At the PET-OMAD-S (machine-learned potential) level, CuPt-ordered InAlP2 [R3m] (-4.5% biaxial strain in the (0001) plane, other dimensions held) shows an E$_{strain}$ of 55.27 meV atom⁻¹ and an average in-plane stress (tensile positive) of -9.504 GPa. According to SevenNet-l3i5 (machine-learned potential), SnSi3C2Ge2 [Cm] (+1% uniaxial strain along [001]) (remark: doubtful: it relaxed to a cell whose proportions differ from the given one's by over 8%) has an E$_{strain}$ of 0.640 meV atom⁻¹ and a tension-positive uniaxial stress of 1.198 GPa. At the DFT-PBE level, HfZr$_2$NbO$_8$ [P$\bar{4}$m2, tetragonal] (+1.5% biaxial strain parallel to (001)) shows an E$_{strain}$ of 8.106 meV atom⁻¹ and an average in-plane stress (tensile positive) of 7.862 GPa. At the PET-OMat-S (machine-learned potential) level, an atomically thin sheet of Pt$_3$Te$_2$ (in-plane strain: +2%, biaxial) shows an E$_{strain}$ of 12.07 meV atom⁻¹ and a mean in-plane 2D stress (positive = tensile) of 3.645 N/m. At the PET-MAD-S 1.6+D3(BJ) (machine-learned potential) level, ordered WSe$_{1.25}$Te$_{0.75}$ [P3m1, trigonal] (-0.75% biaxial strain parallel to (0001)) shows an E$_{strain}$ of 1.456 meV atom⁻¹ and an average in-plane stress (tensile positive) of -1.415 GPa. According to DFT-PBE, ordered Hf$_{0.5}$Zr$_{0.5}$O$_2$ [P$\bar{4}$m2, tetragonal] (+3% biaxial strain parallel to (001)) has an E$_{strain}$ of 32.51 meV atom⁻¹ and an average in-plane stress (tensile positive) of 14.90 GPa. According to rigid-ion Morse (force field), red copper oxide [Pn$\bar{3}$m, cubic] ([001] axis strained uniaxially by -1.5%) has an E$_{strain}$ of -0.111 meV atom⁻¹ and a tension-positive uniaxial stress of 0.178 GPa. At the PET-OMat-S+D3(BJ) (machine-learned potential) level, rutile germanium(IV) oxide [P4$_2$/mnm, tetragonal] (under +4.5% shear between [110] and [001]) shows an E$_{strain}$ of 8.471 meV atom⁻¹ and a shear stress component of 6.231 GPa. At the rigid-ion Morse (force field) level, Ba2ZrTiO6 [P4/mmm] (-1% biaxial strain in the (110) plane) shows an E$_{strain}$ of 2.656 meV atom⁻¹ and an average in-plane stress (tensile positive) of -3.159 GPa. At the MACE-MPA-0 (machine-learned potential) level, PbSnSTe [Pmm2, orthorhombic] (-3% biaxial strain parallel to (001)) shows an E$_{strain}$ of 11.70 meV atom⁻¹ and an average in-plane stress (tensile positive) of -1.933 GPa. According to MACE-MPA-0 (machine-learned potential), YScInN$_3$ [P3m1, trigonal] ((11$\bar{2}$0)-plane biaxial strain: -2.4%, cell clamped out of plane) has an E$_{strain}$ of 19.26 meV atom⁻¹ and an average in-plane stress (tensile positive) of -10.34 GPa. At the DFT-PBE level, Ga3As2Sb [Imm2] (-3% biaxial strain in the (100) plane, other dimensions held) shows an E$_{strain}$ of 20.92 meV atom⁻¹ and an average in-plane stress (tensile positive) of -4.613 GPa.